Calculated properties

BH adsorbed on Mo(321) was studied in rev-vdW-DF2, where its d(B_ads–Mo_surf), shortest equals 2.23 Å, its d(H_ads–Mo_surf), shortest equals 2.08 Å and its intra-adsorbate B–H bond length equals 1.27 Å.